Computed values

GeSi2N4 [P2_1/m], -1.5% biaxial strain in the (001) plane; GGA-PBEsol; largest Ge–ligand distance in the first coordination shell: 1.841 Å; out-of-plane strain normal to (001): 1.126 %